Computed values

When NaGe2VO6 [No. 15] is calculated with r2SCAN+U, the net magnetization is 0.0 Bohr magnetons per atom.
We ran HSE06+D3 on SrSnO2 [Pmmn] and found that its net magnetization is 0.0 Bohr magnetons per atom.
When CaMg2P2 [No. 164] is calculated with HSE06 hybrid DFT, the net magnetization is 0.0 Bohr magnetons per atom.
We ran B3LYP on Cu8HfSn3S12 [No. 1] and found that its net magnetization is 0.0 Bohr magnetons per atom.
We ran r2SCAN+U on BaEr2NiO5 [No. 71] (remark: 4f moments left out) and found that its net magnetization is 0.0 Bohr magnetons per atom.
When Ca2VO4 [No. 55] is calculated with r2SCAN+U (remark: the magnetic order is undecided), the net magnetization is 0.1 Bohr magnetons per atom.
When Zr4CuC2N [No. 166] is calculated with r2SCAN meta-GGA, the net magnetization is 0.0 Bohr magnetons per atom.
When V3W4Mo4 [No. 12] is calculated with r2SCAN meta-GGA, the net magnetization is 0.0 Bohr magnetons per atom.
When Sc3SiC [Pm-3m] is calculated with r2SCAN meta-GGA, the net magnetization is 0.0 Bohr magnetons per atom.
We ran r2SCAN meta-GGA on Zr2Zn3Ga [Fmmm] and found that its net magnetization is 0.0 Bohr magnetons per atom.
When BaGaSiH [No. 156] is calculated with r2SCAN meta-GGA, the net magnetization is 0.0 Bohr magnetons per atom.
We ran DFT (PBEsol) on InZr3N2 [No. 194] and found that its net magnetization is 0.0 Bohr magnetons per atom.
When Pd7Au5 [C2/m] is calculated with OFR2, the net magnetization is 0.0 Bohr magnetons per atom.
When ordered Mg0.2Zn0.8O [No. 119] is calculated with r2SCAN+rVV10, the net magnetization is 0.0 Bohr magnetons per atom.
We ran r2SCAN meta-GGA on SmMgIn [P-62m] (remark: 4f moments left out) and found that its net magnetization is 0.0 Bohr magnetons per atom.
We ran r2SCAN meta-GGA on N-diniobium pentoxide [No. 12] and found that its net magnetization is 0.0 Bohr magnetons per atom.